1. tetragonal WSi2(1 0 1) surface: DFT (r2SCAN) (remark: on (101), nearest to Si, at a higher saddle than the lowest, with the bond at 1.22 Å) E_TS for CO2 dissociation in r2SCAN 0.71 eV
2. Cu15Si4(1 1 1) surface [I-43d]: DFT (r2SCAN) (remark: on the Cu6Si side of (111), C next to Cu, O to Si, at a higher saddle than the lowest, with the bond at 1.44 Å) E_TS for CO2 dissociation in r2SCAN 0.69 eV
3. zinc-blende GaSb [F-43m], (110) surface: DFT (r2SCAN) (remark: on (110), C next to Ga, O to Ga and Sb, at a higher saddle than the lowest, with the bond at 1.73 Å) E_TS for CO2 dissociation in r2SCAN 1.75 eV
4. Cu3Si(0001) surface [P6_3/mmc]: DFT (r2SCAN) (remark: on (0001), C next to Cu, O to Si, at a higher saddle than the lowest, with the bond at 1.23 Å) E_TS for CO2 dissociation in r2SCAN 1.16 eV
5. TiCoGa5 [P4/mmm], (112) surface: DFT (r2SCAN) (remark: on (112), C next to Ga, O to Ga and Ti, at a higher saddle than the lowest, with the bond at 1.73 Å) E_TS for CO2 dissociation in r2SCAN 0.35 eV
6. HfTiN(1 0 0) surface [Cmmm]: DFT (r2SCAN) (remark: on (100), C next to Hf and Ti, O to Ti, at a higher saddle than the lowest, with the bond at 1.34 Å) E_TS for CO2 dissociation in r2SCAN -2.35 eV